Within GAM, a P substitutional on Se in BeAg₂GeSe₄ (space group I4̄, No. 82) (site fraction 1/16) (remark: doubtful: it includes the strain energy of another functional's geometry) is found to have a substitution energy of 1.48 eV.

Within MS-PBEl, Zr3NbRu (space group R3m) (remark: doubtful: it includes the strain energy of another functional's geometry) is found to have an energy of mixing from Zr4Ru and Nb4Ru in the R-3m structure of 7.864 meV/atom.

NbMo₄CuAl₂ (space group Pm, No. 6) was studied in HSE06, where its density of states within about 0.4 eV of the Fermi level equals 0.407 states/eV per atom.

The (11-20) surface of ZrAuIn (space group P63mc) (11.4 Å film) was studied in PET-OMAD-S (machine-learned potential), where its surface energy equals 1.47 J/m².